DFT results

CuInGeSe4 (I-4) was studied in r2SCAN+rVV10, where its mean atomic volume equals 25.1 Å^3/atom.
Within Boltzmann equation in r2SCAN+U, with Mn's mass set to 112.4, CdMnSnO4 (Imma) (temperature: 300, mass of: Mn, mass: 112.4) (remark: without scattering by electrons or spins) is found to have a κl,avg (300 K, BTE, r2SCAN+U, mass of one element modified) of 8.75 W/m-K, a largest eigenvalue of the κl tensor at 300 K (Peierls–Boltzmann equation, r2SCAN+U, mass of one species rescaled) of 10.42 W/m-K, a smallest principal value of the lattice thermal conductivity tensor at 300 K from the Boltzmann transport equation with r²SCAN+U and a modified mass for one element of 7.90 W/m-K, a lattice thermal conductivity anisotropy ratio κ_max/κ_min at 300 K (BTE, r2SCAN+U, one element's mass changed) of 1.32, an average κL without isotope scattering at 300 K (r2SCAN+U BTE, one element's mass changed) of 8.82 W/m-K and a r²SCAN+U phonon BTE thermal conductivity in the a direction at 300 K with a modified mass for one atomic species of 7.90 W/m-K.
The (120) surface of CdGeN2 (Pna21) was studied in r2SCAN+rVV10, where its E_surf equals 1.86 J/m2.
Within r2SCAN, ordered Ga0.25Al0.75P (P-43m) is found to have an optical dielectric constant calculated with r2SCAN of 7.83.